DFT results

* MoMn (space group Cmmm), -1% [100] uniaxial strain: PW91 density of states within about 0.2 eV of the Fermi level 0.998 states/eV per atom, mean Fermi velocity 4.304 10⁵ m/s, spin polarisation near the Fermi level 38.43 %, largest spin moment on one atom 1.517 μB